Computed values

Q: What does SevenNet-0 (machine-learned potential) give for GaAlBAs3 (P3m1, #156) (-3% equibiaxial strain in (0001))?
A: The strain energy is 14.91 meV atom⁻¹ and the direction-averaged in-plane stress σ_ip (positive for tension) is -4.017 GPa.

Q: What does SevenNet-0 (machine-learned potential) give for Au2CuSn (R3m, #160) (-1% equibiaxial strain in (10-10))?
A: The strain energy is 0.292 meV atom⁻¹ and the direction-averaged in-plane stress σ_ip (positive for tension) is -0.226 GPa.

Task: estimate the PET-OMat-S+D3(BJ) (machine-learned potential) result for SiP (P-3m1, #164) (+1% equibiaxial strain in (0001)).
Answer: strain energy 2.266 meV atom⁻¹ and direction-averaged in-plane stress σ_ip (positive for tension) 1.858 GPa

Task: estimate the DFT-r2SCAN result for CsRbSn2O3 (R-3m, #166) (-2.4% equibiaxial strain in (10-10)).
Answer: strain energy 5.481 meV atom⁻¹ and direction-averaged in-plane stress σ_ip (positive for tension) -1.523 GPa

Q: What does r2SCAN+SOC give for rocksaline MgMoN2 (+2% [0001] uniaxial strain)?
A: The strain energy is 6.262 meV atom⁻¹ and the σ_uniaxial (tensile > 0) is 10.32 GPa.

Task: estimate the MACE-MPA-0 (machine-learned potential) result for La3CuGe3 (Imm2, #44) (-3% (001) biaxial strain, out-of-plane dimension fixed).
Answer: strain energy 20.53 meV atom⁻¹ and direction-averaged in-plane stress σ_ip (positive for tension) -4.620 GPa

Q: What does AM05 give for Sr2CdSb2 (Cmc2_1, #36) (+1% [001] uniaxial strain)?
A: The strain energy is 0.172 meV atom⁻¹ and the σ_uniaxial (tensile > 0) is 0.229 GPa.

Q: What does GFN1-xTB (tight binding) give for Nb (Fddd, #70) (+1.5% (010) biaxial strain, out-of-plane dimension fixed) (remark: doubtful: it relaxed to a cell whose proportions differ from the given one's by over 8%)?
A: The strain energy is 7.015 meV atom⁻¹ and the direction-averaged in-plane stress σ_ip (positive for tension) is 3.219 GPa.

Task: estimate the DFT-PBEsol result for IrN2 (P21/c) (+2.4% biaxial strain in the (010) plane).
Answer: strain energy 28.40 meV atom⁻¹ and direction-averaged in-plane stress σ_ip (positive for tension) 19.83 GPa

Q: What does DFT-r2SCAN give for PbTiO3 (P21/m) (-1.5% biaxial strain in the (100) plane)?
A: The strain energy is 1.676 meV atom⁻¹ and the direction-averaged in-plane stress σ_ip (positive for tension) is -1.157 GPa.

Task: estimate the DFT (LDA) result for ordered In0.4Al0.6P0.8Sb0.2 (R3m, #160) (-1% equibiaxial strain in (11-20)).
Answer: strain energy 2.151 meV atom⁻¹ and direction-averaged in-plane stress σ_ip (positive for tension) -1.463 GPa

Q: What does rigid-ion Morse (force field) give for orthorhombic tridymite (SiO2) (C222_1, #20) (+2% equibiaxial strain in (100))?
A: The strain energy is 3.795 meV atom⁻¹ and the direction-averaged in-plane stress σ_ip (positive for tension) is 2.087 GPa.

Q: What does DFT-PBEsol give for ordered InAs0.8Sb0.2 (I-4, #82) (shear strain of +3.6% between the [001] and [110] directions)?
A: The strain energy is 3.835 meV atom⁻¹ and the τ is 1.183 GPa.

Q: What does DFT-PBEsol give for TiNH (F-43m, #216) (shear strain of +3% between the [001] and [110] directions)?
A: The strain energy is -0.736 meV atom⁻¹ and the τ is 0.709 GPa.

Task: estimate the PET-OMat-S (machine-learned potential) result for B2PAs (P-4m2, #115) (-1.5% equibiaxial strain in (100)).
Answer: strain energy 6.577 meV atom⁻¹ and direction-averaged in-plane stress σ_ip (positive for tension) -5.596 GPa

Task: estimate the r2SCAN+D3(BJ) result for TiAs2S6 (R3, #146) (+1.5% (0001) biaxial strain, out-of-plane dimension fixed).
Answer: strain energy 2.798 meV atom⁻¹ and direction-averaged in-plane stress σ_ip (positive for tension) 1.245 GPa

Task: estimate the MACE-MPA-0+D3(BJ) (machine-learned potential) result for Ca2AsPS6 (R3, #146) (-0.5% equibiaxial strain in (0001)).
Answer: strain energy 0.303 meV atom⁻¹ and direction-averaged in-plane stress σ_ip (positive for tension) -0.427 GPa

Task: estimate the SevenNet-l3i5 (machine-learned potential) result for NaY2AgSe4 (P2/m, #10) (-2% [010] uniaxial strain).
Answer: strain energy 2.229 meV atom⁻¹ and σ_uniaxial (tensile > 0) -1.417 GPa

Task: estimate the PET-MAD-S 1.6 (machine-learned potential) result for sinoite (Si2N2O) (-1.6% equibiaxial strain in (100)).
Answer: strain energy 5.310 meV atom⁻¹ and direction-averaged in-plane stress σ_ip (positive for tension) -4.412 GPa

Task: estimate the SevenNet-0 (machine-learned potential) result for In3NAs2 (P3m1) (-3% uniaxial strain along [0001]).
Answer: strain energy 4.921 meV atom⁻¹ and σ_uniaxial (tensile > 0) -2.189 GPa

Q: What does DFT-HSE06 give for cubic antiperovskite Sr3SnO (+2.4% equibiaxial strain in (001))?
A: The strain energy is 11.73 meV atom⁻¹.

Q: What does optB86b-vdW give for AlGe2Sb (I-42d) (+1.6% biaxial strain in the (001) plane, other dimensions held)?
A: The strain energy is 4.873 meV atom⁻¹ and the direction-averaged in-plane stress σ_ip (positive for tension) is 1.756 GPa.

Task: estimate the PET-OMat-S+D3(BJ) (machine-learned potential) result for Sn2PtS4Se2 (C2/m, #12) (+0.5% equibiaxial strain in (100)).
Answer: strain energy 0.224 meV atom⁻¹ and direction-averaged in-plane stress σ_ip (positive for tension) 0.314 GPa

Q: What does DFT-r2SCAN give for spinel ZnGa2O4 (-1.5% [111] uniaxial strain)?
A: The strain energy is 2.158 meV atom⁻¹ and the σ_uniaxial (tensile > 0) is -4.439 GPa.